Calculated properties

MACE-MPA-0 (machine-learned potential) run on ordered SrTe0.5S0.5 in #123 finished: energy of mixing from SrTe and SrS in the Fm-3m structure = 91.95 meV/atom